crystal  system  theory  ionization energy [eV]
GaSe  two-dimensional structure  hybrid DFT (HSE06)  5.96